DFT results

formula, system, method, remark, result
amorphous InGaZnO4 of low density (5.53 g/cm³), "O atom (bonded to 1 In, 2 Ga and 1 Zn; 3.93 Å from the defect) at an O vacancy holding one H (charge -1; as H on metal; the missing O was bonded to 1 In and 2 Ga; nearest metals Ga at 1.6 Å, In at 2.3 Å, Ga at 2.6 Å, Zn at 3.5 Å and Ga at 3.5 Å)", HSE06 on r2SCAN geometries, "such values missed their lab check; a learned potential made the glass; metals trap two of the electrons, and in HSE06 such forms are almost never as stable as charge +1; includes a lasting rearrangement of the glass", quadrupole coupling C_Q of ¹⁷O 4.04 MHz
amorphous In-Ga oxide (In:Ga = 3:1), "O atom (bonded to 2 In and 1 Ga; 3.54 Å from the defect) at an O vacancy (charge +2; the missing O was bonded to 4 In; nearest metals In at 2.0 Å, In at 2.2 Å, In at 2.3 Å, In at 3.0 Å and Ga at 3.2 Å)", DFT-r2SCAN, such values missed their lab check; a learned potential made the glass, quadrupole coupling C_Q of ¹⁷O 4.91 MHz; field-gradient asymmetry η 0.64
glassy Ga2O3, "O atom (bonded to 3 Ga; 3.77 Å from the defect) at interstitial H (charge +1; as a hydroxyl; nearest metals Ga at 2.2 Å, Ga at 2.3 Å, Ga at 2.6 Å, Ga at 2.9 Å and Ga at 2.9 Å)", DFT-r2SCAN, such values missed their lab check; a learned potential made the glass; includes a lasting rearrangement of the glass, quadrupole coupling C_Q of ¹⁷O 6.01 MHz; field-gradient asymmetry η 0.22
"indium zinc oxide (amorphous, 1 In per 1 Zn)", "O atom (bonded to 2 In and 2 Zn; 2.69 Å from the defect) at interstitial H (charge +1; as a hydroxyl; nearest metals Zn at 2.5 Å, Zn at 2.5 Å, In at 2.8 Å, In at 2.9 Å and In at 3.1 Å)", HSE06 on r2SCAN geometries, such values missed their lab check; a learned potential made the glass, quadrupole coupling C_Q of ¹⁷O 3.69 MHz